Relaxed structures from a DFT study of an adatom of Cl on the Se face on free-standing monolayer WSSe (Janus 2H)

They can include metastable forms and reference structures, such as a clean host or a free molecule. Learned potentials proposed many of the starting structures, and made any amorphous part.

A slab (ClS81Se81W81, charge -1), relaxed in r2SCAN+rVV10:
244
Lattice="29.1016 0 0 -14.5508 25.2028 0 0 0 19" pbc="T T F"
Cl 27.486 0.932 6.644
Se 0.001 1.868 9.102
Se 3.222 1.869 9.128
Se 6.46 1.867 9.123
Se 9.697 1.868 9.119
Se 12.934 1.868 9.117
Se 16.171 1.868 9.119
Se 19.409 1.868 9.123
Se 22.647 1.869 9.128
Se 25.868 1.868 9.102
Se -1.617 4.658 9.114
Se 1.613 4.655 9.128
Se 4.845 4.663 9.128
Se 8.08 4.666 9.123
Se 11.316 4.668 9.121
Se 14.552 4.668 9.121
Se 17.789 4.666 9.123
Se 21.024 4.664 9.127
Se 24.255 4.655 9.128
Se -3.233 7.46 9.119
Se -0.001 7.46 9.119
Se 3.231 7.46 9.123
Se 6.464 7.464 9.123
Se 9.699 7.467 9.123
Se 12.934 7.467 9.123
Se 16.169 7.467 9.123
Se 19.404 7.464 9.123
Se 22.637 7.461 9.122
Se -4.85 10.263 9.116
Se -1.617 10.264 9.113
Se 1.616 10.263 9.116
Se 4.85 10.264 9.119
Se 8.084 10.266 9.121
Se 11.317 10.268 9.123
Se 14.551 10.268 9.123
Se 17.785 10.266 9.121
Se 21.019 10.264 9.119
Se -6.468 13.066 9.113
Se -3.234 13.065 9.11
Se 0.001 13.065 9.11
Se 3.235 13.066 9.113
Se 6.468 13.067 9.117
Se 9.702 13.069 9.121
Se 12.934 13.07 9.123
Se 16.167 13.069 9.121
Se 19.4 13.067 9.117
Se -8.086 15.869 9.113
Se -4.852 15.868 9.108
Se -1.617 15.867 9.106
Se 1.618 15.868 9.108
Se 4.853 15.869 9.113
Se 8.087 15.871 9.119
Se 11.319 15.872 9.124
Se 14.549 15.873 9.123
Se 17.782 15.871 9.119
Se -9.705 18.671 9.116
Se -6.47 18.67 9.11
Se -3.234 18.669 9.106
Se 0.001 18.669 9.106
Se 3.236 18.67 9.11
Se 6.472 18.671 9.115
Se 9.705 18.675 9.123
Se 12.934 18.676 9.127
Se 16.163 18.675 9.123
Se -11.323 21.474 9.119
Se -8.087 21.471 9.114
Se -4.852 21.471 9.11
Se -1.617 21.471 9.108
Se 1.619 21.471 9.11
Se 4.854 21.471 9.113
Se 8.09 21.473 9.119
Se 11.326 21.479 9.128
Se 14.543 21.479 9.128
Se -12.942 24.275 9.114
Se -9.707 24.272 9.119
Se -6.471 24.271 9.116
Se -3.235 24.271 9.113
Se 0.002 24.271 9.113
Se 3.238 24.271 9.116
Se 6.474 24.272 9.119
Se 9.709 24.274 9.114
Se 12.934 24.269 9.102
W 3.23 0 10.819
W 6.465 -0.002 10.817
W 9.7 -0.001 10.813
W 12.934 -0.001 10.811
W 16.169 -0.001 10.813
W 19.404 -0.002 10.817
W 22.639 -0.001 10.819
W 25.878 0.006 10.808
W 29.092 0.006 10.808
W 1.611 2.797 10.837
W 4.847 2.797 10.825
W 8.082 2.798 10.819
W 11.317 2.799 10.816
W 14.552 2.799 10.816
W 17.787 2.798 10.819
W 21.022 2.797 10.825
W 24.258 2.797 10.837
W 27.485 2.789 10.808
W -3.231 5.598 10.819
W -0.002 5.597 10.819
W 3.23 5.598 10.825
W 6.464 5.599 10.822
W 9.699 5.599 10.82
W 12.934 5.599 10.819
W 16.169 5.599 10.82
W 19.404 5.599 10.822
W 22.639 5.599 10.825
W -4.848 8.4 10.817
W -1.617 8.4 10.814
W 1.614 8.4 10.817
W 4.848 8.4 10.818
W 8.082 8.4 10.82
W 11.317 8.4 10.82
W 14.552 8.4 10.82
W 17.786 8.4 10.82
W 21.021 8.4 10.819
W -6.465 11.201 10.813
W -3.233 11.201 10.81
W -0.001 11.201 10.811
W 3.232 11.201 10.813
W 6.465 11.201 10.816
W 9.7 11.202 10.819
W 12.934 11.202 10.82
W 16.169 11.202 10.819
W 19.403 11.201 10.816
W -8.083 14.002 10.811
W -4.849 14.002 10.807
W -1.617 14.002 10.805
W 1.616 14.002 10.807
W 4.849 14.002 10.811
W 8.083 14.003 10.816
W 11.317 14.004 10.82
W 14.551 14.004 10.82
W 17.785 14.003 10.816
W -9.7 16.803 10.813
W -6.466 16.802 10.807
W -3.233 16.802 10.803
W 0 16.802 10.803
W 3.233 16.802 10.807
W 6.466 16.803 10.813
W 9.7 16.805 10.819
W 12.934 16.806 10.822
W 16.168 16.805 10.819
W -11.317 19.605 10.817
W -8.083 19.603 10.81
W -4.85 19.602 10.805
W -1.617 19.602 10.803
W 1.616 19.602 10.805
W 4.85 19.603 10.809
W 8.083 19.605 10.817
W 11.316 19.607 10.825
W 14.551 19.607 10.825
W -12.935 22.406 10.819
W -9.701 22.403 10.814
W -6.467 22.402 10.81
W -3.234 22.402 10.807
W 0 22.402 10.807
W 3.234 22.402 10.81
W 6.467 22.402 10.814
W 9.702 22.406 10.819
W 12.934 22.411 10.837
S 9.7 1.863 12.345
S 12.934 1.863 12.344
S 16.168 1.863 12.345
S 19.402 1.862 12.35
S -1.617 4.659 12.344
S 8.083 4.665 12.35
S 11.317 4.664 12.348
S 14.551 4.664 12.348
S 17.786 4.665 12.35
S -3.231 7.467 12.346
S -0.003 7.468 12.346
S 3.23 7.469 12.35
S 6.465 7.467 12.349
S 9.699 7.467 12.349
S 12.934 7.466 12.349
S 16.169 7.467 12.349
S 19.404 7.468 12.35
S 22.638 7.469 12.35
S -4.847 10.27 12.343
S -1.617 10.27 12.341
S 1.614 10.27 12.343
S 4.847 10.269 12.345
S 8.081 10.269 12.348
S 11.316 10.268 12.349
S 14.552 10.268 12.349
S 17.787 10.269 12.348
S 21.021 10.269 12.345
S -6.464 13.07 12.34
S -3.232 13.07 12.337
S -0.001 13.07 12.337
S 3.231 13.07 12.34
S 6.464 13.07 12.344
S 9.698 13.07 12.348
S 12.934 13.07 12.349
S 16.17 13.07 12.348
S 19.404 13.07 12.344
S -8.081 15.87 12.34
S -4.848 15.869 12.335
S -1.617 15.869 12.334
S 1.615 15.87 12.335
S 4.847 15.87 12.34
S 8.081 15.87 12.345
S 14.552 15.871 12.35
S 17.787 15.87 12.345
S -9.698 18.67 12.343
S -6.464 18.669 12.337
S -3.233 18.668 12.334
S -0.001 18.668 12.334
S 3.231 18.669 12.337
S 6.463 18.67 12.342
S 9.697 18.671 12.35
S 16.171 18.671 12.35
S -11.316 21.472 12.346
S -8.082 21.468 12.341
S -4.849 21.467 12.337
S -1.617 21.467 12.335
S 1.616 21.467 12.337
S 4.848 21.468 12.341
S 8.082 21.472 12.346
S -12.941 24.274 12.345
S -9.702 24.267 12.346
S -6.467 24.266 12.343
S -3.233 24.266 12.34
S 0 24.266 12.34
S 3.233 24.266 12.343
S 6.469 24.266 12.346
S 9.708 24.273 12.344
S -0.009 1.862 12.353
S 3.234 1.86 12.356
S 6.467 1.862 12.35
S 22.635 1.86 12.356
S 25.878 1.862 12.354
S 1.611 4.67 12.356
S 4.848 4.665 12.353
S 21.021 4.666 12.353
S 24.257 4.67 12.356
S 11.315 15.871 12.35
S 12.934 18.672 12.353
S 11.312 21.473 12.356
S 14.557 21.474 12.356
S 12.934 24.281 12.354
